First-principles data

Compound, Symmetry, Functional, Remark, Aggregate shear-wave velocity VS [km s⁻¹], Debye temperature ΘD from the average sound velocity [K]
monoclinic BaSrN6Cl2, "Pm, monoclinic", N12, -, 2.366, 299.6
orthorhombic Ta6Ag3Au, "Amm2, orthorhombic", EAM (force field), doubtful: it relaxed to a cell whose proportions differ from the given one's by over 8%, 1.770, 225.2